Calculated properties

compound & method & log10 of the specific contact resistivity in Ω·cm² \\
\hline
In_Si at the a-Ti$_{0.50}$Si$_{0.50}$/Si contact (sample 7, plane 2, site 4, neighbours: 1 Ti, 4 Si) & a tunnelling model on r²SCAN (VASP, relaxed, spin orbit: False) & -9.04 \\
substitutional B on Si site 1 of plane 5, with 4 Si nearest neighbors, in sample 1 of an amorphous Ti$_{0.50}$Si$_{0.50}$ contact to Si & a tunnelling model on r²SCAN (VASP, relaxed, k points: 4) & -9.34 \\